First-principles data

Task: estimate the DFT (LDA) result for the (110) surface of chalcopyrite AgGaS2 (space group I-42d) (8.2 Å film) (remark: doubtful: it includes the strain energy of another functional's geometry).
Answer: surface energy γ 0.56 J m-2

Q: What does PET-MAD-S 1.6 (machine-learned potential) give for the (010) surface of W3Mo (space group Immm) (4.5 Å film)?
A: The surface energy γ is 3.33 J m-2.

Task: estimate the revPBE+D3(BJ) result for a tetragonal bismuth oxyselenide(101) slab (space group No. 139) (11.1 Å thick layer) (remark: doubtful: it includes the strain energy of another functional's geometry).
Answer: surface energy γ 1.07 J m-2

Task: estimate the WC result for a monoclinic Al4RuOs(100) slab (space group No. 12) (16.7 Å thick layer) (remark: doubtful: it includes the strain energy of another functional's geometry).
Answer: surface energy γ 1.91 J m-2